S_Si substitutional defect at the (131) twin boundary in C54-type TiSi2, Γ = 1/0.73 atoms/nm², orthorhombic axes labelled so that a < b < c by RPBE (remark: not checked against measurements) => segregation energy from a substitutional site in bulk TiSi2 (negative if bound) (most stable site) -0.27 eV